Calculated properties

anatase TiO2 (space group I41/amd), Al on Ti's site next to N on O's site, charge +1, C1 but nearly Cs symmetry; RPBE at r2SCAN's lattice; bond length N-O (at the defect): 1.346 Å; mean distance from Al to 2 O neighbours (for the defect's Al): 1.786 Å
HfO2 (space group Pca21), N on O's site next to Sr on Hf's site, charge -1, at a 3-fold site of O, C1 symmetry; DFT-r2SCAN; bond length N-O (at the defect): 1.552 Å; net spin moment: 0 μB
hafnium zirconium oxide HfZrO$_4$ (space group Pc), complex formed by a nitrogen-for-oxygen substitution and a strontium-for-hafnium substitution (N$_{O}$–Sr$_{Hf}$), polar orthorhombic phase, Hf and Zr in alternate (001) planes, charge -1, at a 4-fold site of O, C1 symmetry; RPBE at r2SCAN's lattice; bond length N-O (at the defect): 1.531 Å
monoclinic ZrO$_2$, complex formed by a magnesium-for-zirconium substitution and a nitrogen-for-oxygen substitution (Mg$_{Zr}$–N$_{O}$), charge 0, at a 3-fold site of O, C1 symmetry; RPBE at r2SCAN's lattice; bond length N-O (at the defect): 1.380 Å